{"compound": "an isolated pair of neutral Tc and La atoms", "system": "lowest electronic state found, head-on collision, by centre-of-mass energy", "method": "scalar-relativistic ωB97M-V", "remark": "not checked against measurements", "classical turning point at 1 eV [Å]": 1.735, "classical turning point at 3 eV [Å]": 1.686, "classical turning point at 10 eV [Å]": 1.577, "classical turning point at 30 eV [Å]": 1.415, "classical turning point at 100 eV [Å]": 1.191, "classical turning point at 300 eV [Å]": 0.966}
{"compound": "free pair of neutral boron and calcium atoms", "system": "lowest-energy state found, zero impact parameter, as a function of c.m. collision energy", "method": "scalar-relativistic LDA", "remark": "not checked against measurements", "classical turning point at 1000 eV [Å]": 0.3013, "classical turning point at 3000 eV [Å]": 0.1755}
{"compound": "free pair of neutral krypton and thallium atoms", "system": "lowest-energy state found, zero impact parameter, as a function of c.m. collision energy", "method": "scalar-relativistic CCSD(T)", "remark": "not checked against measurements; lacks spin-orbit coupling, which matters here", "classical turning point at 1 eV [Å]": 2.573, "classical turning point at 3 eV [Å]": 2.249, "classical turning point at 10 eV [Å]": 1.883, "classical turning point at 30 eV [Å]": 1.560, "classical turning point at 100 eV [Å]": 1.232}
{"compound": "free pair of neutral calcium and yttrium atoms", "system": "lowest-energy state found, zero impact parameter, as a function of c.m. collision energy", "method": "scalar-relativistic MP2", "remark": "not checked against measurements; less sure, as one determinant describes the pair poorly", "classical turning point at 1 eV [Å]": 2.583, "classical turning point at 3 eV [Å]": 2.172}
{"compound": "free pair of neutral manganese and thallium atoms", "system": "lowest-energy state found, zero impact parameter, as a function of c.m. collision energy", "method": "scalar-relativistic r2SCAN", "remark": "not checked against measurements; lacks spin-orbit coupling, which matters here", "classical turning point at 1 eV [Å]": 2.123, "classical turning point at 3 eV [Å]": 1.942, "classical turning point at 10 eV [Å]": 1.698, "classical turning point at 30 eV [Å]": 1.447, "classical turning point at 100 eV [Å]": 1.145}
{"compound": "free pair of neutral palladium and tungsten atoms", "system": "lowest-energy state found, zero impact parameter, as a function of c.m. collision energy", "method": "scalar-relativistic r2SCAN", "remark": "not checked against measurements; lacks spin-orbit coupling, which matters here", "classical turning point at 1 eV [Å]": 1.846, "classical turning point at 3 eV [Å]": 1.766, "classical turning point at 10 eV [Å]": 1.612, "classical turning point at 30 eV [Å]": 1.415, "classical turning point at 100 eV [Å]": 1.175}
{"compound": "free pair of neutral niobium and tellurium atoms", "system": "lowest-energy state found, zero impact parameter, as a function of c.m. collision energy", "method": "scalar-relativistic MP2", "remark": "not checked against measurements", "classical turning point at 1 eV [Å]": 1.935, "classical turning point at 3 eV [Å]": 1.874, "classical turning point at 10 eV [Å]": 1.732, "classical turning point at 30 eV [Å]": 1.526, "classical turning point at 100 eV [Å]": 1.233, "classical turning point at 300 eV [Å]": 0.958}
{"compound": "an isolated pair of neutral Mn and Co atoms", "system": "lowest electronic state found, head-on collision, by centre-of-mass energy", "method": "scalar-relativistic LDA", "remark": "not checked against measurements", "classical turning point at 1000 eV [Å]": 0.514, "classical turning point at 3000 eV [Å]": 0.3592}
{"compound": "free pair of neutral copper and mercury atoms", "system": "lowest-energy state found, zero impact parameter, as a function of c.m. collision energy", "method": "scalar-relativistic ωB97M-V", "remark": "not checked against measurements", "classical turning point at 1000 eV [Å]": 0.666, "classical turning point at 3000 eV [Å]": 0.4905}
{"compound": "free pair of neutral silver and lanthanum atoms", "system": "lowest-energy state found, zero impact parameter, as a function of c.m. collision energy", "method": "scalar-relativistic Hartree-Fock", "remark": "not checked against measurements", "classical turning point at 3 eV [Å]": 2.192, "classical turning point at 10 eV [Å]": 1.826, "classical turning point at 30 eV [Å]": 1.528, "classical turning point at 100 eV [Å]": 1.231, "classical turning point at 300 eV [Å]": 0.987, "classical turning point at 1000 eV [Å]": 0.730}
{"compound": "free pair of neutral calcium and xenon atoms", "system": "lowest-energy state found, zero impact parameter, as a function of c.m. collision energy", "method": "scalar-relativistic LDA", "remark": "not checked against measurements", "classical turning point at 1000 eV [Å]": 0.608, "classical turning point at 3000 eV [Å]": 0.4182}
{"compound": "free pair of neutral sulfur and cobalt atoms", "system": "lowest-energy state found, zero impact parameter, as a function of c.m. collision energy", "method": "scalar-relativistic MP2", "remark": "not checked against measurements; less sure, as one determinant describes the pair poorly", "classical turning point at 3000 eV [Å]": 0.3152}
{"compound": "free pair of neutral cadmium and rhenium atoms", "system": "lowest-energy state found, zero impact parameter, as a function of c.m. collision energy", "method": "scalar-relativistic MP2", "remark": "not checked against measurements; lacks spin-orbit coupling, which matters here; less sure, as one determinant describes the pair poorly", "classical turning point at 1 eV [Å]": 2.446}
{"compound": "free pair of neutral zirconium and ruthenium atoms", "system": "lowest-energy state found, zero impact parameter, as a function of c.m. collision energy", "method": "scalar-relativistic ωB97M-V", "remark": "not checked against measurements", "classical turning point at 1 eV [Å]": 1.600, "classical turning point at 3 eV [Å]": 1.559, "classical turning point at 10 eV [Å]": 1.463, "classical turning point at 30 eV [Å]": 1.317, "classical turning point at 100 eV [Å]": 1.108, "classical turning point at 300 eV [Å]": 0.902}
{"compound": "free pair of neutral magnesium and osmium atoms", "system": "lowest-energy state found, zero impact parameter, as a function of c.m. collision energy", "method": "scalar-relativistic ωB97M-V", "remark": "not checked against measurements", "classical turning point at 300 eV [Å]": 0.774, "classical turning point at 1000 eV [Å]": 0.546, "classical turning point at 3000 eV [Å]": 0.3776}
{"compound": "free pair of neutral fluorine and rhenium atoms", "system": "lowest-energy state found, zero impact parameter, as a function of c.m. collision energy", "method": "scalar-relativistic Hartree-Fock", "remark": "not checked against measurements", "classical turning point at 300 eV [Å]": 0.698, "classical turning point at 1000 eV [Å]": 0.498, "classical turning point at 3000 eV [Å]": 0.3398}